First-principles data

SrScF5 (Immm, #71) | r2SCAN shifted to the HSE06 gap | n_∞ 1.41 | optical dielectric constant 1.98 | real refractive index (589 nm) 1.41 | optical birefringence (λ → ∞) 0.025 | birefringence value (Δn) at λ = 589 nm 0.027 | Abbe number 88
Li2Mg3Ir2Al (P-4m2, #115) | DFT (r2SCAN) | volume-normalized absorption cross section of a small nanosphere in water (400–700 nm) 21 μm²/μm³ | volume-normalized absorption cross section of a small nanosphere in water (700–1350 nm) 4.5 μm²/μm³
C8H20AgBiI5N (P-1, #2) | r2SCAN+rVV10 shifted to the HSE06 gap | direct absorption onset at α = 1 μm⁻¹ 3.54 eV | calculated absorption onset energy minus bandgap 0.05 eV | direct absorption onset at α = 10 μm⁻¹ 3.63 eV | direct absorption coefficient at 589 nm 0.00 per μm | ideal solar cell efficiency for a 0.5 μm thick absorber with direct absorption only 1.1 %
UScTc2 (P4/mmm, #123) | DFT (r2SCAN) | V_zz(Sc) 0.47 ×10²¹ V/m² | quadrupole asymmetry parameter for scandium 0.00 | Sc quadrupolar coupling magnitude 2.52 MHz | highest-frequency Sc NQR line 0.540 MHz | V_zz(Tc) -2.03 ×10²¹ V/m² | quadrupole asymmetry parameter for technetium 0.00